Computed values

r2SCAN+rVV10 run on polar orthorhombic (Pca21) Hf0.5Zr0.5O2, (011) film at +3% biaxial strain, one quasi-random Hf16Zr16O64 cell (remark: not checked against measurements) finished: calculated band gap = 4.54 eV
HSE06 on r2SCAN+rVV10 geometries run on layered hexagonal (held flat) ZnO with Mg on 33.3% of the cation sites, stress-free, one quasi-random Zn32Mg16O48 cell (remark: this method missed its lab check) finished: calculated band gap (counting any defect levels) = 3.16 eV
r²SCAN run on wurtzite-structure Al0.75Sc0.25N with 4.17% of its cation sites occupied by Gd, stress-free, Al34Sc12Gd2N48 SQS supercell, one configuration (remark: the same calculation in HSE06 missed its lab check; 4f levels left out) finished: calculated band gap (counting any defect levels) = 3.76 eV
HSE06 on r2SCAN+rVV10 geometries run on TiO2 in the rutile structure with Mg on 1 of the Ti sites and 1 O site left vacant in 8 formula units, minimum-energy configuration among those examined, no residual stress, sp. gr. Cm (remark: not checked against measurements) finished: calculated band gap = 3.78 eV
r²SCAN run on ZB GaN containing 12.5% zinc and 12.5% zirconium (cation basis), stress-free, Ga36Zn6Zr6N48 SQS supercell, one configuration (remark: the same calculation in HSE06 missed its lab check) finished: calculated band gap (counting any defect levels) = 1.84 eV
HSE06 on r2SCAN+rVV10 geometries run on antipolar o-Hf0.25Zr0.75O2 (Pbca) with Ce substituted at 3.12% of the cation sites, stress-free, Zr24Hf7CeO64 SQS supercell, one configuration (remark: not checked against measurements) finished: calculated band gap (counting any defect levels) = 4.15 eV
HSE06 on r2SCAN+rVV10 geometries run on α-PbO2-type TiO2 with 1 Pb for Ti and 1 O vacancy in 12 formula units, lowest arrangement found, stress-free, space group P1 (remark: not checked against measurements; the α-PbO2-type cell is partly reconstructed; the α-PbO2-type cell's phonons weren't tested) finished: calculated band gap = 3.81 eV
HSE06 run on polar orthorhombic (Pca21) ZrO2 with Sc on 6.25% of the cation sites and Mo on 3.12% of the cation sites, stress-free, one quasi-random Zr29Sc2MoO64 cell (remark: not checked against measurements) finished: calculated band gap (counting any defect levels) = 3.50 eV
HSE06 on r2SCAN+rVV10 geometries run on polar orthorhombic (Pca21) ZrO2 with Ba on 3.12% of the cation sites and compensating vacancies on 1.56% of the O sites, clamped to the polar phase's (001) plane at 0% biaxial strain, in its own lowest orientation, one quasi-random Zr31BaO63 cell (remark: not checked against measurements) finished: calculated band gap (counting any defect levels) = 5.29 eV
HSE06 on r2SCAN+rVV10 geometries run on wurtzite-structure Al0.67Sc0.33N with 16.7% of its cation sites occupied by Lu, stress-free, Al24Sc16Lu8N48 SQS supercell, one configuration (remark: this method missed its lab check) finished: calculated band gap (counting any defect levels) = 4.07 eV
HSE06 run on monoclinic (P21/c) Hf0.5Zr0.5O2 where Ta occupies 3.12% of the cation sites and N occupies 1.56% of the anion sites, stress-free, Zr16Hf15TaO63N SQS supercell, one configuration (remark: not checked against measurements) finished: calculated band gap (counting any defect levels) = 5.08 eV
HSE06 on r2SCAN+rVV10 geometries run on layered hexagonal Al0.75Sc0.25N doped with 8.33 cat% Ga, held flat, 0% biaxial strain relative to the wurtzite phase's (0001) plane, one Al32Sc12Ga4N48 SQS cell (remark: this method missed its lab check) finished: calculated band gap (counting any defect levels) = 2.92 eV
GGA-PBEsol run on perovskite modification of CaHfO3, (111) film, -2% epitaxial strain, P21/c structure (remark: not checked against measurements) finished: calculated band gap = 4.37 eV
DD-PBE0 on r2SCAN+rVV10 geometries run on GeO2 (germanium dioxide) [No. 141] finished: calculated band gap = 5.30 eV; vs measured: GeO2 (rutile, P42/mnm): optical gap 5.35 eV (direct-allowed transition)
HSE06 on r2SCAN+rVV10 geometries run on O-deficient, Y-doped monoclinic Hf0.5Zr0.5O2 (P21/c), 6.25% of cation sites holding Y and 1.56% of O sites empty for charge neutrality, in-plane lattice fixed to the polar phase's (001) plane at -3% biaxial strain, most stable orientation of this phase, one Hf15Zr15Y2O63 special quasirandom structure (remark: not checked against measurements) finished: calculated band gap (counting any defect levels) = 5.23 eV
HSE06 on r2SCAN+rVV10 geometries run on polar orthorhombic ZrO2 (space group Pca2_1) with compensating V_O on 1.56% of O sites and Y on 6.25% of cation sites, the dopants filling adjacent cation planes normal to the b axis in turn, stress-free Zr30Y2O63 supercell, uniform ferroelectric switching through the tetragonal phase finished: calculated band gap (at the transition state) = 5.14 eV
HSE06 run on Pca21-phase HfO2 with silicon on 6.25% of its cation sites and charge-uncompensated vacancies on 1.56% of its O sites, stress-free, Hf30Si2O63 SQS supercell, one configuration (remark: not checked against measurements) finished: calculated band gap (counting any defect levels) = 2.49 eV
HSE06 on r2SCAN+rVV10 geometries run on the 180° domain wall on (21-30) in wurtzite MgS, an IDB* with a kink every 2½ cells, whose step moves those kinks (remark: not checked against measurements; small changes of the gap are unreliable) finished: calculated band gap (of a single domain, on the supercell's k-mesh) = 4.52 eV, calculated band gap (with the walls, on the supercell's k-mesh) = 4.47 eV, VBM shift relative to a single domain = 0.07 eV, conduction band minimum relative to that of a single domain = 0.01 eV
GGA-PBEsol run on P42/nmc tetragonal HfO2 containing 3.12% gadolinium and 3.12% niobium on the metal sites, stress-free, Hf30GdNbO64 SQS supercell, one configuration (remark: not checked against measurements; 4f levels left out) finished: calculated band gap (counting any defect levels) = 3.44 eV
HSE06 on r2SCAN+rVV10 geometries run on perovskite SrHfO3 with 1 Sr replaced by La and 1 O by N in a supercell of 8 formula units, lowest in energy of the configurations tested, no applied stress, space group Pm (remark: not checked against measurements) finished: calculated band gap = 4.60 eV
HSE06 on r2SCAN+rVV10 geometries run on Y-doped tetragonal (P42/nmc) Hf0.5Zr0.5O2 with Y on 12.5% of cation sites and compensating vacancies on 3.12% of O sites, in-plane lattice fixed to the polar phase's (001) plane at -2% biaxial strain, most stable orientation of this phase, one Hf14Zr14Y4O62 special quasirandom structure (remark: not checked against measurements) finished: calculated band gap (counting any defect levels) = 5.52 eV
LDA run on La,Gd-codoped polar orthorhombic (Pca2_1) Hf0.5Zr0.5O2 with La on 3.12% and Gd on 3.12% of the cation sites and compensating vacancies on 1.56% of the O sites, stress-free, Hf15Zr15LaGdO63 SQS supercell, one configuration (remark: not checked against measurements; 4f levels left out) finished: calculated band gap (counting any defect levels) = 3.39 eV
HSE06 run on wurtzite-structure GaN with 16.7% of its cation sites occupied by Sb, stress-free, Ga40Sb8N48 SQS supercell, one configuration (remark: this method missed its lab check) finished: calculated band gap (counting any defect levels) = 0.85 eV
HSE06 on r2SCAN+rVV10 geometries run on wurtzite AlN with Be on 6.25% of the cation sites and compensating vacancies on 2.08% of the N sites, stress-free, one Al45Be3N47 SQS, most favourable unconstrained ferroelectric reversal path identified in a cell of 48 f.u. finished: calculated band gap (at the transition state) = 2.79 eV
r²SCAN run on ZrO2 + 6.25 at.% Gd (cation basis), orthorhombic Pbca, antipolar, with 1.56% of O sites empty to balance the dopant charge, in-plane lattice fixed to the polar phase's (001) plane at +3% biaxial strain, most stable orientation of this phase, one Zr30Gd2O63 special quasirandom structure (remark: not checked against measurements; 4f levels left out) finished: calculated band gap (counting any defect levels) = 4.03 eV
HSE06 on r2SCAN+rVV10 geometries run on columnar-ordered Sc-substituted wurtzite GaN (Sc on 41.7% of cation sites, filled columns parallel to the c axis), stress: 0, cell: Ga28Sc20N48, polarization switching: homogeneous, path: via layered hexagonal finished: calculated band gap (at the transition state) = 2.76 eV
HSE06 on r2SCAN+rVV10 geometries run on wurtzite GaN with Sc on 33.3% of the cation sites, (0001) film at +1% biaxial strain, one quasi-random Ga32Sc16N48 cell (remark: this method missed its lab check) finished: calculated band gap (counting any defect levels) = 3.58 eV
HSE06 on r2SCAN+rVV10 geometries run on B1-phase Ga0.75Sc0.25N with Gd occupying 16.7% of cation sites, stress-free, Ga28Sc12Gd8N48 SQS supercell, one configuration (remark: this method missed its lab check; 4f levels left out) finished: calculated band gap (counting any defect levels) = 2.67 eV
r²SCAN run on non-polar orthorhombic (Pbcn) HfO2 with Sc on 6.25% of the cation sites, compensating vacancies on 1.56% of the O sites and uncompensated vacancies on 3.12% of the O sites, stress-free, Hf30Sc2O61 SQS supercell, one configuration (remark: not checked against measurements) finished: calculated band gap (counting any defect levels) = 1.52 eV
GGA-PBEsol run on layered hexagonal GaN doped with 16.7 cat% Yb, held flat, stress-free, Ga40Yb8N48 SQS supercell, one configuration (remark: the same calculation in HSE06 missed its lab check; 4f levels left out) finished: calculated band gap (counting any defect levels) = 1.17 eV
HSE06 on r2SCAN+rVV10 geometries run on brookite TiO2 with 4 Y for Ti and 2 O vacancies in 8 formula units, energetically most favorable arrangement found, stress-free cell (P21/c) (remark: not checked against measurements; the brookite cell is probably only metastable; the brookite cell is partly reconstructed; the brookite cell's phonons weren't tested) finished: calculated band gap = 3.98 eV
HSE06 on r2SCAN+rVV10 geometries run on polar orthorhombic (Pca21) HfO2 with Ce on 6.25% of the cation sites, in-plane lattice fixed to the polar phase's (001) plane at -2% biaxial strain, most stable orientation of this phase, one Hf30Ce2O64 special quasirandom structure (remark: not checked against measurements) finished: calculated band gap (counting any defect levels) = 4.05 eV